DFT results

Q: What does r²SCAN+rVV10 give for Ca2Li2MgSn2Te6 (R3m)?
A: The mass density is 4.96 g cm⁻³, the signed distance to the hull of all other phases (positive above) is 28 meV atom⁻¹ and the atomisation energy per atom is 3.50 eV atom⁻¹.

Q: What does r²SCAN give for COZr2 (R-3m)?
A: The mass density is 6.91 g cm⁻³, the signed distance to the hull of all other phases (positive above) is 26 meV atom⁻¹ and the Fermi-level density of states is 0.26 per eV per atom.

Task: estimate the r²SCAN+U result for 6H-BaFeO3 (P63/mmc).
Answer: mass density 6.24 g cm⁻³, signed distance to the hull of all other phases (positive above) 21 meV atom⁻¹ and Fermi-level density of states 0.21 per eV per atom
In the lab, BaFeO3 (perovskite type) shows a density of 6.303 g/cm³ (X-ray cell volume).

Q: What does r²SCAN give for Ag15Al15Hg2O32 (R-3m)?
A: The mass density is 6.74 g cm⁻³, the signed distance to the hull of all other phases (positive above) is 43 meV atom⁻¹ and the atomisation energy per atom is 4.97 eV atom⁻¹.

Q: What does r²SCAN give for P2Ti (I4/mcm)?
A: The mass density is 4.03 g cm⁻³, the signed distance to the hull of all other phases (positive above) is 35 meV atom⁻¹, the atomisation energy per atom is 4.67 eV atom⁻¹ and the Fermi-level density of states is 0.16 per eV per atom.
When P2Ti (phase not stated) is measured, the density is 4.272 g/cm³ (X-ray).

Task: estimate the r²SCAN result for Cs11Ge16KMg2 (P2_1).
Answer: mass density 3.56 g cm⁻³, signed distance to the hull of all other phases (positive above) 16 meV atom⁻¹ and atomisation energy per atom 2.76 eV atom⁻¹

Q: What does optB86b-vdW give for S2TaTe2W (R-3m)?
A: The mass density is 8.59 g cm⁻³, the signed distance to the hull of all other phases (positive above) is 63 meV atom⁻¹ and the Fermi-level density of states is 0.57 per eV per atom.

Q: What does r²SCAN+rVV10 give for LiOH·H2O (C222_1)?
A: The mass density is 1.59 g cm⁻³, the signed distance to the hull of all other phases (positive above) is 13 meV atom⁻¹ and the atomisation energy per atom is 3.76 eV atom⁻¹.
Experimentally, LiOH(H2O) (monoclinic, C2/m) has a density of 1.51 g/cm³.

Task: estimate the r²SCAN result for P7U4Zr4 (R3m).
Answer: mass density 7.95 g cm⁻³, signed distance to the hull of all other phases (positive above) 87 meV atom⁻¹, atomisation energy per atom 5.88 eV atom⁻¹ and Fermi-level density of states 0.51 per eV per atom

Q: What does r²SCAN give for GdHfNO2 (Pnma)?
A: The mass density is 9.68 g cm⁻³, the signed distance to the hull of all other phases (positive above) is 48 meV atom⁻¹ and the atomisation energy per atom is 7.22 eV atom⁻¹.

Q: What does r²SCAN give for ScGeBi (Cmcm)?
A: The mass density is 7.34 g cm⁻³, the signed distance to the hull of all other phases (positive above) is 193 meV atom⁻¹, the atomisation energy per atom is 3.80 eV atom⁻¹ and the Fermi-level density of states is 0.64 per eV per atom.

Task: estimate the r²SCAN result for O2Te (P2_1/c).
Answer: mass density 5.55 g cm⁻³, signed distance to the hull of all other phases (positive above) 28 meV atom⁻¹ and atomisation energy per atom 3.68 eV atom⁻¹
In the lab, O2Te (P41212) shows a cohesive energy of 241.8 kcal/mol. In the lab, O2Te (α (paratellurite), P41212) shows a density of 6 g/cm³ (single crystal).

Task: estimate the r²SCAN result for BaCuLuSe3 (Cmcm).
Answer: mass density 6.73 g cm⁻³, signed distance to the hull of all other phases (positive above) -56 meV atom⁻¹ and atomisation energy per atom 4.77 eV atom⁻¹

Q: What does r²SCAN give for C2NbV3 (Imma)?
A: The mass density is 6.30 g cm⁻³, the signed distance to the hull of all other phases (positive above) is 101 meV atom⁻¹, the atomisation energy per atom is 6.42 eV atom⁻¹ and the Fermi-level density of states is 0.65 per eV per atom.

Q: What does r²SCAN+U give for BeO4W (P3_121)?
A: The mass density is 4.89 g cm⁻³.

Task: estimate the r²SCAN result for Ga3Na3O12Te2 (P2).
Answer: mass density 4.72 g cm⁻³, signed distance to the hull of all other phases (positive above) 106 meV atom⁻¹ and atomisation energy per atom 4.17 eV atom⁻¹

Q: What does r²SCAN give for Nb7C6 (R-3)?
A: The mass density is 7.62 g cm⁻³, the signed distance to the hull of all other phases (positive above) is 6 meV atom⁻¹, the atomisation energy per atom is 7.67 eV atom⁻¹ and the Fermi-level density of states is 0.38 per eV per atom.

Q: What does r²SCAN+U give for wolframite-type NiMoO4 (P2/c)?
A: The mass density is 5.70 g cm⁻³ and the signed distance to the hull of all other phases (positive above) is -65 meV atom⁻¹.

Q: What does r²SCAN+rVV10 give for NiPS3 (C2/m)?
A: The mass density is 3.34 g cm⁻³, the signed distance to the hull of all other phases (positive above) is -63 meV atom⁻¹ and the atomisation energy per atom is 3.95 eV atom⁻¹.

Q: What does r²SCAN+rVV10 give for Be3Se2S (Imm2)?
A: The mass density is 3.73 g cm⁻³, the signed distance to the hull of all other phases (positive above) is 9 meV atom⁻¹ and the atomisation energy per atom is 4.39 eV atom⁻¹.

Task: estimate the r²SCAN result for F7GaTi (P3_121).
Answer: mass density 3.32 g cm⁻³, signed distance to the hull of all other phases (positive above) 21 meV atom⁻¹ and atomisation energy per atom 4.80 eV atom⁻¹

Q: What does r²SCAN+rVV10 give for AsP3 (P2_1/m)?
A: The mass density is 3.37 g cm⁻³, the signed distance to the hull of all other phases (positive above) is 30 meV atom⁻¹ and the atomisation energy per atom is 3.40 eV atom⁻¹.

Task: estimate the r²SCAN result for Al2VO4 (Imma).
Answer: mass density 4.09 g cm⁻³, signed distance to the hull of all other phases (positive above) 192 meV atom⁻¹ and atomisation energy per atom 6.15 eV atom⁻¹

Q: What does r²SCAN give for AgOTi2 (P-3m1)?
A: The mass density is 6.78 g cm⁻³, the signed distance to the hull of all other phases (positive above) is 123 meV atom⁻¹, the atomisation energy per atom is 5.14 eV atom⁻¹ and the Fermi-level density of states is 0.46 per eV per atom.